Computed values

Formula  Method  Remark  Adsorption energy vs. the gas-phase atom in the incorporated or restructured geometry [eV]
single Ir adatom at an Al-substituted A-type step of Ir(111), with every second edge atom replaced by Al  r²SCAN+rVV10  this method missed its lab check on metal adatoms; the added element's arrangement is assumed; one such structure, met by chance  -7.907